Calculated properties

ωB97M-V//ωB97X-D3(BJ) gives gaseous InCl(OMe)⁺ (cation of: chloro(methoxo)indium) a GS spin multiplicity of 1.

ωB97M-V//ωB97X-D3(BJ) gives gaseous IrOBr3⁺ (cation of: tribromooxoiridium) a GS spin multiplicity of 2.

ωB97M-V//PBE0-D3(BJ) predicts that gaseous Bi(OH) has a multiplicity of the most stable spin state of 3.

ωB97M-V//ωB97X-D3(BJ) gives gaseous CoOCl2⁻ (anion of: dichlorooxocobalt) a GS spin multiplicity of 5.

ωB97M-V//PBE0-D3(BJ) predicts that gaseous Ge(hmds)2 (hmds: bis(trimethylsilyl)amido) has a multiplicity of the most stable spin state of 1.

ωB97M-V//PBE0-D3(BJ) gives gaseous CoCp(cod) (cod: 1,5-cyclooctadiene) a multiplicity of the most stable spin state of 1.

ωB97M-V//PBE0-D3(BJ) predicts that gaseous YBr has a multiplicity of the most stable spin state of 1.

ωB97M-V//PBE0-D3(BJ) predicts that gaseous MoI2 has a multiplicity of the most stable spin state of 5.

ωB97M-V//ωB97X-D3(BJ) predicts that gaseous SiF2I⁺ (cation of: difluoroiodosilyl radical) has a GS spin multiplicity of 1.

ωB97M-V//PBE0-D3(BJ) gives gaseous GeI2 a multiplicity of the most stable spin state of 1.

ωB97M-V//ωB97X-D3(BJ) gives gaseous AlH(iPr)⁻ (anion of: hydrido(isopropyl)aluminium) a GS spin multiplicity of 1.

ωB97M-V//ωB97X-D3(BJ) gives gaseous SbMe⁺ (cation of: methylantimony) a GS spin multiplicity of 2.

ωB97M-V//ωB97X-D3(BJ) predicts that gaseous Mo(O)EtCl (name: chloro(ethyl)oxomolybdenum) (remark: a ground state's spin is unsure) has a GS spin multiplicity of 1.

ωB97M-V//ωB97X-D3(BJ) predicts that gaseous HCNH⁻ (anion of: iminomethyl radical) has a GS spin multiplicity of 1.

ωB97M-V//ωB97X-D3(BJ) gives gaseous Rh(MeCp)⁺ (cation of: (methylcyclopentadienyl)rhodium) a GS spin multiplicity of 2.

ωB97M-V//ωB97X-D3(BJ) predicts that gaseous MoCl(CO)2 (name: dicarbonylchloromolybdenum) (remark: a ground state's spin is unsure) has a GS spin multiplicity of 4.

ωB97M-V//PBE0-D3(BJ) predicts that gaseous WCl4 has a multiplicity of the most stable spin state of 3.

ωB97M-V//PBE0-D3(BJ) predicts that gaseous PdI2 has a multiplicity of the most stable spin state of 1.

ωB97M-V//ωB97X-D3(BJ) gives gaseous IrBr2⁻ (anion of: iridium dibromide) a GS spin multiplicity of 3.

ωB97M-V//ωB97X-D3(BJ) predicts that gaseous B(CO)⁻ (anion of: carbonylboron) has a GS spin multiplicity of 3.

ωB97M-V//ωB97X-D3(BJ) predicts that gaseous CoCl(CO)⁻ (anion of: carbonylchlorocobalt) (remark: spin-contaminated) has a GS spin multiplicity of 2.

ωB97M-V//PBE0-D3(BJ) predicts that gaseous Co(iPrCp)2 (remark: a ground state's spin is unsure) has a multiplicity of the most stable spin state of 2.

ωB97M-V//ωB97X-D3(BJ) gives gaseous VS⁻ (anion of: vanadium monosulfide) (remark: a ground state's spin is unsure; spin-contaminated) a GS spin multiplicity of 3.

ωB97M-V//ωB97X-D3(BJ) gives gaseous BiMe2⁺ (cation of: dimethylbismuth) a GS spin multiplicity of 1.

ωB97M-V//PBE0-D3(BJ) predicts that gaseous ReF2 has a multiplicity of the most stable spin state of 6.

ωB97M-V//ωB97X-D3(BJ) predicts that gaseous MoCp(NH2) (name: amido(cyclopentadienyl)molybdenum) has a GS spin multiplicity of 3.

ωB97M-V//ωB97X-D3(BJ) gives gaseous IrClF5 a GS spin multiplicity of 4.

ωB97M-V//ωB97X-D3(BJ) predicts that gaseous GeH(NMe2)2⁺ (cation of: bis(dimethylamido)hydridogermanium) has a GS spin multiplicity of 1.

ωB97M-V//ωB97X-D3(BJ) gives gaseous ClO2⁺ (cation of: chlorine dioxide) a GS spin multiplicity of 1.

ωB97M-V//ωB97X-D3(BJ) gives gaseous Co(CO)4⁻ (anion of: tetracarbonylcobalt) a GS spin multiplicity of 1.

ωB97M-V//ωB97X-D3(BJ) predicts that gaseous Ir(Me-amd)(C2H4)2⁺ (cation of: (N,N'-dimethylacetamidinato)bis(ethylene)iridium) has a GS spin multiplicity of 2.

ωB97M-V//ωB97X-D3(BJ) gives gaseous Rh(cod)⁺ (cation of: (1,5-cyclooctadiene)rhodium) a GS spin multiplicity of 1.